First-principles data

| Formula | Space group | Method | Crystallographic density D_x [g/cm³] | Energy relative to the most stable decomposition products [meV atom⁻¹] | Crystal binding energy relative to isolated atoms [eV per atom] | DOS(E_F) [per eV per atom] |
|---|---|---|---|---|---|---|
| HT-TiPtGe | Pnma | r²SCAN | 11.22 | 131 | 5.59 | 0.12 |